## amorphous Ga-Zn-O with Ga:Zn = 2:1, Zn atom (bonded to 4 O; 3.87 Å from the defect) at an O vacancy holding one H (charge -1; as H on metal; the missing O was bonded to 3 Ga; nearest metals Ga at 1.2 Å, Ga at 1.8 Å, Ga at 2.8 Å, Ga at 2.9 Å and Zn at 3.5 Å)
r2SCAN results
remark: such values missed their lab check; a learned potential made the glass; metals trap two of the electrons
⁶⁷Zn NMR quadrupolar coupling parameter C_Q: -22.8 MHz
EFG asymmetry parameter η: 0.45

## wurtzite aluminum nitride, Be–Ti defect pair (BeAl–TiAl), charge +1, spin 1/2, about Cs symmetry, nucleus: Ti with 4 N at 1.91 Å, part of the defect, 5.0 Å from the atom with the most spin
PBEsol on HSE06 geometries results
remark: transition-metal guests' couplings missed their lab check
⁴⁷Ti isotropic hyperfine coupling constant: -2.13 MHz
⁴⁷Ti anisotropic hyperfine coupling b (A∥ = a + 2b): -0.18 MHz

## F-terminated m-HfO2(-111) (18.3 F nm⁻²), ligand transfer F* + SnCl2 → Cl* + SnFCl, which hands Cl to a top Hf atom (originally bonded to 5 F and 3 O), 1.31 nm² cell
ωB97M-V//r2SCAN+rVV10 results
remark: r2SCAN+rVV10 missed its lab check on barriers; a lower path may exist; the barrier may be largely the molecule's release from another site; the product has a lower form; the products lie above the transition state; the saddle covers only part of the step; the starting site has a lower form; the surface is metastable, as it has a lower form
highest overall barrier between any state and a later state, with the desorption step counted: 3.59 eV

## intermediate in the gas-phase formation of Hf(CH3)F3 and Ga(CH3)2F from HfF4 and Ga(CH3)3 via ligand exchange, singlet, with both the old and the new bonds
ωB97X-D3(BJ) results
r_Hf–F (bond cleaved in the reaction): 2.06 Å
Mayer bond order of the reaction's scissile Hf–F bond: 0.60
r_Ga–C (bond cleaved in the reaction): 2.03 Å
Mayer bond order of the reaction's scissile Ga–C bond: 0.84
Hf–C distance (bond formed in the reaction): 2.69 Å
MBO(Hf–C) for the bond formed during the reaction: 0.25

## wz-GaN:Sr,Zr with 4.17% Sr and 4.17% Zr as percentages of all cation sites, stress-free, one quasi-random Ga44Sr2Zr2N48 cell, uniform polarization reversal through the layered hexagonal structure
PBEsol results
remark: the same calculation in r2SCAN+rVV10 missed its lab check; real films switch at far lower fields
Ec,int from the path's maximum slope, forward direction: 35.1 MV/cm
intrinsic coercive field from max. dE/dP along the path, backward switching: 34.0 MV/cm

## amorphous In-Zn oxide (In:Zn = 1:5), H atom (neighbours Zn at 1.69 Å (which has 3 O), Zn at 1.74 Å (3 O), Zn at 1.75 Å (3 O); nearest O at 2.36 and 2.52 Å) at an O vacancy with one H 3.3 Å away (charge 0; as H on metal; the missing O was bonded to 4 Zn; the metals nearest to the vacant site are In at 1.8 Å, Zn at 2.0 Å, Zn at 2.1 Å, In at 2.5 Å and Zn at 3.4 Å)
r2SCAN results
remark: not checked against measurements; a learned potential made the glass; it may ionize in a larger cell; this form is never the stable one in HSE06
¹H Fermi contact hyperfine coupling: 3.3 MHz
A_min(¹H) (hyperfine principal value of smallest magnitude): 2.4 MHz
principal value of A(¹H) with the second-largest magnitude: 2.6 MHz
principal hyperfine parameter Aii of ¹H (largest in magnitude): 5.0 MHz

## Si(100)-(2×1), with one H on each dimer atom, reaction Si-H* + Zr(NEtMe)4 → Si-Zr(NEtMe)3* + HNEtMe (ligand exchange on a hydrogen-ended surface), 1.18 nm² cell
HSE06-D3(BJ)//r2SCAN+rVV10 with a ωB97M-V cluster correction results
remark: not checked against measurements; the saddle covers only part of the step
overall barrier height including desorption, max(Ej − Ei) over all states i and later states j: 0.73 eV

## missing oxygen atom in amorphous Al-Sn-Zn oxide with Al, Sn and Zn in the atomic ratio 1:2:4, mean over sites
HISS results
remark: a learned potential made the glass; not checked against measurements
lowest vacancy hopping barrier for a single hop in the +2 charge state: 0.75 eV